{"compound": "NiSi2", "space_group": "Fm-3m", "method": "DFT (r2SCAN)", "density of states within about 0.2 eV of the Fermi level [states/eV per atom]": 0.271, "mean Fermi velocity [10⁵ m/s]": 6.750}
{"compound": "In", "space_group": "Fm-3m", "method": "revPBE", "density of states within about 0.2 eV of the Fermi level [states/eV per atom]": 0.495}
{"compound": "tetragonal Cu2Ir", "space_group": "I4/mmm", "method": "revPBE", "density of states within about 0.2 eV of the Fermi level [states/eV per atom]": 0.905, "mean Fermi velocity [10⁵ m/s]": 3.710}
{"compound": "HfPtSe3Te", "space_group": "P3m1", "system": "+2% biaxial strain in the (0001) plane, other dimensions held", "method": "PBE+D3(BJ)", "density of states within about 0.2 eV of the Fermi level [states/eV per atom]": 0.192, "energy relative to the unstrained cell [meV/atom]": 8.763, "mean in-plane stress, positive in tension [GPa]": 2.909}
{"compound": "rock-salt niobium monocarbide", "space_group": "Fm-3m", "system": "on the lattice of NbN", "method": "SCAN", "density of states within about 0.2 eV of the Fermi level [states/eV per atom]": 0.341, "mean Fermi velocity [10⁵ m/s]": 8.651}
{"compound": "orthorhombic WNbMoTaN4", "space_group": "Pmm2", "system": "+1.5% shear strain between [100] and [010]", "method": "DFT-PBEsol", "density of states within about 0.2 eV of the Fermi level [states/eV per atom]": 0.397}
{"compound": "cubic SrCuH3", "space_group": "Pm-3m", "method": "DFT-PBEsol", "density of states within about 0.2 eV of the Fermi level [states/eV per atom]": 0.050}
{"compound": "Ta2Nb2Mo2C3", "space_group": "C2/m", "system": "+3% biaxial strain in the (001) plane", "method": "DFT (LDA)", "density of states within about 0.2 eV of the Fermi level [states/eV per atom]": 0.413}